| crystal | symmetry | case | functional | remark | magnetic moment [μB/atom] |
|---|---|---|---|---|---|
| Mn-Pd-Zn compound Mn₂PdZn | P4/mmm, no. 123 | +2.4% (001) biaxial strain | DFT-PBEsol | not the ground state | 1.95 |